{"formula": "HgZn3S4", "sg": "I-42m", "xc": "HSE06", "calculated band gap E_g [eV]": 2.38}